MoNi₅Si₆ (P4mm); HSE06; computed band gap Eg: 0.00 eV
SrCaPt6Al4 (P6/mmm); HSE06; computed band gap Eg: 0.00 eV
Mg₅PdIn (P4/mmm); HSEsol; computed band gap Eg: 0.00 eV
MnCo4Fe4 (I4/mmm); PBEsol+DMFT; computed band gap Eg: 0.00 eV
ordered TlGaS₁.₅Te₀.₅ (Pm); PBEsol; computed band gap Eg: 0.00 eV
AgPbOBr (P4/nmm), external pressure of 2 GPa; LDA; computed band gap Eg: 0.26 eV
Ag2InGaSeTe3 (Cm), Cm order with 50% unlike pairs; HSE06; computed band gap Eg: 0.48 eV
Cs₂NiTeO₆ (P-3m1), external pressure of 12 GPa; HSE06; computed band gap Eg: 3.23 eV